DFT results

Ba/Mo co-substituted Pca2₁ ZrO2 (Ba on 3.12% of cation sites, Mo on 3.12% of cation sites), stress-free, one quasi-random Zr30BaMoO64 cell, uniform polarization reversal with oxygen crossing the cation planes, through Pbcm | DFT (PBEsol) (remark: the same calculation in r2SCAN+rVV10 missed its lab check; real films switch at far lower fields) | intrinsic coercive field from max. dE/dP along the path, forward switching: 13.8 MV/cm | intrinsic coercive field from the maximum slope of the switching path, backward: 15.5 MV/cm
H3PO4-mediated Al–As bond scission in the AlAs model cluster Al(OH)2(H2O)-AsH2 in water, 3 further explicit waters, etchant at 1 mol/L, a path on which the metal first binds the new group | r2SCAN-D4/SMD//B3LYP-D4 (remark: this method missed its lab check; in ωB97M-V/SMD it lies below a neighboring minimum, so is no barrier from that side; includes the metal's uptake of water; the metal may hold too few waters) | free energy of the Al–As bond-breaking transition state TS4 relative to the isolated reactants at 25 °C: -80.0 kJ/mol
SiO2/Si0.75Ge0.25(001) strained to Si, O atom (bonded to 1 H at 1.05 Å and 2 Si at 1.72 to 1.73 Å; bonded to the added H; 4.2 Å into the amorphous SiO2 from the interface) at interstitial H (charge +1; 4.8 Å into the amorphous SiO2 from the interface) in a stack | HSE06 ΔSCF (remark: atoms' shifts narrowly missed their lab check; one small model of the interface; the alloy is an ordered stand-in) | ΔBE (O 1s, same atom, with defect minus without): 3.15 eV
the reaction Al(CH3)2* + RhCl(CO)2* → Al(CH3)2Cl* + Rh(CO)2* on Rh(100) | harmonic transition-state theory on rev-vdW-DF2 (remark: this method missed its lab check on barriers) | log10 of the forward rate constant in s⁻¹ at 200 °C, per site at unit coverages: 7.8 | log10 of the forward rate constant in s⁻¹ at 300 °C, per site at unit coverages: 8.5 | log10 of the forward rate constant in s⁻¹ at 400 °C, per site at unit coverages: 8.9 | log10 of the reverse rate constant in s⁻¹ at 300 °C, per site at unit coverages: 6.9
zinc blende ZnS(110), unpassivated, etch step CH3F(g) → CH3 (on 1 S) + F (on 1 Zn) (CH3F breaking its C-F bond), 1.22 nm² cell | r2SCAN+rVV10 (remark: not checked against measurements) | pre-reaction adsorption energy, negative for a bound state: -0.49 eV | E(product) − E(separated reactants): -0.42 eV
iridium interstitial in amorphous La2O3, mean over cells' lowest sites | r2SCAN+rVV10 on r2SCAN geometries (remark: not checked against measurements; a learned potential made the glass) | (2+/3+) charge transition level above the VBM: 1.29 eV | (+/2+) charge transition level above the VBM: 1.78 eV
TiSi2 in Fddd, free-standing 2.03 nm diameter [100] nanowire, with a the shortest axis and c the longest, 111 atoms per repeat, as Ti37Si74 | RPBE on rescaled r2SCAN geometries (remark: this method missed its lab check on elements' work functions) | work function Φ: 4.03 eV
Al(iPr-amd)(C2H5)2 adsorbed on Al/Cu-terminated η2-CuAl(001) (axes b < c < a), iPr-amd: N,N'-diisopropylacetamidinate | r2SCAN+rVV10//rev-vdW-DF2 (remark: the same calculation in rev-vdW-DF2 missed its lab check; some starts fell apart, so it may be short-lived) | ΔE_ads (negative for stable adsorption): -1.31 eV | reaction energy to form it from solid aluminum and gaseous CH4, NH3 and H2: 8.09 eV
reaction TiCpCl3* + H* → TiCpCl2* + HCl* on Si-terminated TiSi(210) (axes b < c < a) | rev-vdW-DF2 (remark: this method missed its lab check; only an estimate, as no saddle converged) | reaction barrier referenced to the separately adsorbed reactants: 1.63 eV
Fe substituting for Pd in freestanding pentagonal-structured monolayer PdSe2 | rev-vdW-DF2 | favored charge state with the Fermi energy at the gap centre: 0.00 e
structurally amorphous Ru65Ti35, melt-quenched, atoms at rest | LDA + Kubo-Greenwood on PBEsol geometries (remark: the same calculation in r2SCAN missed its lab check on glasses; one sample is partly crystalline; a learned potential made the glass) | residual electrical resistivity: 126 μΩ-cm
monoclinic Ga2O3, iron-indium pair (Fe(Ga)–In(Ga)), charge 0, spin 5/2, on the Ga site with 6 O at a mean 2.00 Å and the Ga site with 6 O at a mean 2.00 Å, about C1 symmetry, nucleus: O with 3 Ga at 1.86 to 2.09 Å and 1 Fe at 2.07 Å, 2.07 Å from the atom with the most spin | DD-PBE0 on HSE06 geometries | isotropic ¹⁷O hyperfine constant A_iso: -9.89 MHz | axial component of the ¹⁷O hyperfine tensor, (A∥ − A_iso)/2: -2.96 MHz | e²qQ/h for ¹⁷O: -2.71 MHz | integrated spin magnetization in the atom's Voronoi volume: 0.084 electrons